- AgCl6Sn2Tl [P1, No. 1], lead replacing tin (3-fold site), substitution level 1/6: MACE-MPA-0 (machine-learned potential) substitutional energy -0.3 eV
- NpAl3 [Pm-3m], La substituting for Np, 1 in 8: r²SCAN (remark: doubtful: the moment doesn't fit the electron count, so bands are partly filled on this k-mesh) total spin moment ms of the cell 3.459 μB, largest on-site spin moment 3.511 μB